DFT results

Compound	Space group	Theory	Largest atomic moment [μB]	Magnetisation [T]	Size of the spin polarisation at Fermi level [%]	Lead of parallel spins over the best other order [meV per magnetic atom]
MoYb$_2$N$_4$	I4/mmm	DFT (r2SCAN)	0.67	0.00	0.00	-22